DFT results

monoclinic zirconium disulfide (ZrS2) [P21/c, No. 14], (001) surface plane, 6.2 Å film by GGA-PBEsol → computed band gap 1.2 eV; vs experiment: bulk ZrS2 (C6, P-3m1): band gap = 1.68 eV (indirect)
monoclinic PtS3Se3Sn2 [Cm, No. 8], two-dimensional crystal, 1 layer by HSEsol → computed band gap 1.6 eV
ordered In0.5Ga0.5N, (11-20)-oriented film, about 8 Å thick (on the ordered crystal's own axes), with Y for the outermost In by GGA-PBEsol → computed band gap 1.4 eV
tetragonal HfMgN2 [I-42d, No. 122], (110) surface plane, 5.1 Å film by HSE06@PBE → computed band gap 2.2 eV